Formula, Symmetry, System, Theory, Result
Li3Al2, R-3m, "(0001) biaxial strain, ε = +3%", GGA-PBE, "average DOS within approximately ±0.2 eV of the Fermi level 0.208 states/eV per atom; energy difference ΔE with respect to the unstrained lattice 11.48 meV atom⁻¹; average in-plane normal stress (+ tensile, − compressive) 3.495 GPa"
TiNiGeSi, Pm, -, optB88-vdW, average DOS within approximately ±0.2 eV of the Fermi level 0.600 states/eV per atom